Computed values

Q: What does LDA give for strained Si(111) (+1.4%) functionalized with ⅔ monolayer of As and ⅓ monolayer of H?
A: The energy change upon grafting is -0.210 eV per site, the ionization energy is 5.10 eV and the surface electron affinity is 4.72 eV.